First-principles data

Task: estimate the r²SCAN result for Ir2FeAl (P4/mmm).
Answer: absorptive part of the interband relative permittivity at 3 eV 22 and absorptive part of the interband relative permittivity at 5 eV 8.9

Q: What does r²SCAN give for NiCu3 (P4/mmm)?
A: The absorptive part of the interband relative permittivity at 0.5 eV is 58, the absorptive part of the interband relative permittivity at 0.75 eV is 33, the absorptive part of the interband relative permittivity at 1 eV is 32, the absorptive part of the interband relative permittivity at 1.25 eV is 28, the absorptive part of the interband relative permittivity at 1.5 eV is 20 and the absorptive part of the interband relative permittivity at 2 eV is 16.

Task: estimate the r²SCAN result for tetragonal Zr$_4$MnFe$_3$ (No. 123).
Answer: absorptive part of the interband relative permittivity at 3 eV 16 and absorptive part of the interband relative permittivity at 5 eV 11

Task: estimate the r²SCAN result for tetragonal Zr$_3$Ru$_2$Ir (No. 123).
Answer: absorptive part of the interband relative permittivity at 3 eV 17 and absorptive part of the interband relative permittivity at 5 eV 14